First-principles data

| compound | symmetry | system | theory | result |
|---|---|---|---|---|
| HgZn2Be7Te10 | C2 | (101) surface | r2SCAN+rVV10 | surface energy 0.48 J/m² |
| FeSi-type osmium monosilicide | - | - | r²SCAN | shear modulus 88 GPa |
| SrMo2O7 | P21/c | - | r²SCAN | volume 20.7 Å³ per atom |
| MgPd4Al3 | I4/mmm | - | r²SCAN | bulk modulus 151 GPa |
| Ta5SiSb2 | I4/mcm | - | r2SCAN+rVV10, with independent particles | film's extinction coefficient k at 193 nm 2.21; film's refractive index n at 193 nm 2.23; thickness for an optical density of 3 at 193 nm 47 nm |
| FeGa | P4/mmm | - | r²SCAN | energy of formation -0.10 eV per atom |
| KSrLa3Te10 | I4mm | - | rev-vdW-DF2 | density 6.09 g/cm³; energy above competing phases 11 meV/atom; states at Fermi level 0.32 per eV per atom |
| HfTiNb4(110) | P4/mmm | - | r²SCAN | work function 4.51 eV |
| WMoSi4 | P4/mmm | - | r²SCAN | net moment 0.00 μB per atom |
| Pt3In2Sb | P212121 | - | r2SCAN+rVV10 | net moment 0.00 μB per atom |
| D0a Cu3Al(102) | - | - | r²SCAN | work function 4.77 eV |
| Mg2Cd2Te3Se | C2 | - | HSE06 | calculated band gap 2.32 eV |